Calculated properties

PBEsol gives layered hexagonal phase of Al0.75Sc0.25N with a lanthanum cation fraction of 16.7%, constrained to stay flat (fully relaxed Al28Sc12La8N48 supercell, one special quasi-random structure) (remark: not checked against measurements) a unit-cell edge length a of 3.569 Å and a c-axis lattice constant of 4.484 Å.
LDA predicts that layered hexagonal phase of ZnO with a magnesium cation fraction of 50%, constrained to stay flat (epitaxially strained to the (0001) plane of the wurtzite phase at +3% biaxial strain, single Zn24Mg24O48 SQS) (remark: not checked against measurements) has a unit-cell edge length a of 3.312 Å and a c-axis lattice constant of 4.394 Å.
r2SCAN+rVV10 gives Lu-doped wurtzite AlN with Lu on 25% of cation sites (fully relaxed Al36Lu12N48 supercell, one special quasi-random structure) (remark: not checked against measurements) a unit-cell edge length a of 3.259 Å and a c-axis lattice constant of 5.076 Å.
r2SCAN+rVV10 gives Al-doped anatase TiO2 with 1 Al on the Ti sublattice and 1 H at interstitial sites per 16 f.u. (lowest-energy configuration found, zero stress, space group P1, axes of the ideal anatase cell with a ≤ b) (remark: not checked against measurements) a unit-cell edge length a of 3.769 Å, a b-axis length of 3.775 Å, a c lattice parameter of 9.498 Å, a cell volume per formula unit of 33.79 Å³ and a maximum angular distortion of the unit cell from 90° of 0.1 °.
r2SCAN gives planar-constrained hexagonal h-GaN with 12.5% of the cations replaced by Ca and 12.5% by Si (fully relaxed Ga36Ca6Si6N48 supercell, one special quasi-random structure) (remark: not checked against measurements) a unit-cell edge length a of 3.383 Å and a c-axis lattice constant of 4.647 Å.
LDA predicts that layered hexagonal (held flat) Al0.67Sc0.33N with P on 8.33% of the anion sites (fully relaxed Al32Sc16P4N44 supercell, one special quasi-random structure) (remark: not checked against measurements) has a unit-cell edge length a of 3.455 Å and a c-axis lattice constant of 4.351 Å.
LDA gives perovskite SrTiO3 with 4 Sr replaced by Ba in a supercell of 8 formula units (one quasi-random cell, (001) film clamped to the lattice of LaNiO3, space group P42mc, pseudocubic axes a ≤ b) (remark: not checked against measurements; functionals give different forms of the perovskite cell; for one orientation of the dopants) a unit-cell edge length a of 3.759 Å, a b-axis length of 3.759 Å, a c lattice parameter of 4.165 Å, a cell volume per formula unit of 58.85 Å³ and a mean metal–anion–metal bridging angle between octahedra of 167.4 °.
LDA gives wurtzite ZnO alloyed with Li and Al at 16.7% and 16.7% of the cation sites, respectively (fully relaxed Zn32Li8Al8O48 supercell, one special quasi-random structure) (remark: not checked against measurements) a unit-cell edge length a of 3.148 Å and a c-axis lattice constant of 5.040 Å.